DFT results

antiferrodistortive SrTiO3, Zn_Ti defect, charge -1, spin 1/2, about C1 symmetry, nucleus: Sr with 12 O at 2.51 to 2.97 Å, 2.51 Å from the atom with the most spin; HSE06 (remark: this charge is never the stable one; some of the distortion may be the host's own; the isotropic part lacks core polarization); ⁸⁷Sr hyperfine principal value A1 (ordered by increasing magnitude): 4.13 MHz; ⁸⁷Sr principal hyperfine coupling constant of intermediate magnitude: 4.98 MHz; ⁸⁷Sr A-tensor principal value A3 (ordered by increasing magnitude): 5.37 MHz
HfO2 (Pca21), Sr on Hf's site next to Sr on Hf's site, charge 0, spin 1, about C1 symmetry, nucleus: Sr with 8 O at 2.32 to 3.02 Å, part of the defect, 2.32 Å from the atom with the most spin; HSE06 (remark: the electron may be partly the host's own; the isotropic part lacks core polarization); ⁸⁷Sr hyperfine principal value A1 (ordered by increasing magnitude): -6.80 MHz; ⁸⁷Sr principal hyperfine coupling constant of intermediate magnitude: -9.28 MHz; ⁸⁷Sr A-tensor principal value A3 (ordered by increasing magnitude): -18.3 MHz
hexagonal La2O3 (#164), (N_O–Sr_La) defect complex, charge +3, spin 1/2, on the O site with 4 La at a mean 2.39 Å, about C1 symmetry, nucleus: Sr with 7 O at 2.42 to 2.86 Å and 1 N at 2.66 Å, part of the defect, 2.66 Å from the atom with the most spin; HSE06 (remark: the isotropic part lacks core polarization); ⁸⁷Sr hyperfine principal value A1 (ordered by increasing magnitude): -2.34 MHz; ⁸⁷Sr principal hyperfine coupling constant of intermediate magnitude: -2.92 MHz; ⁸⁷Sr A-tensor principal value A3 (ordered by increasing magnitude): -4.00 MHz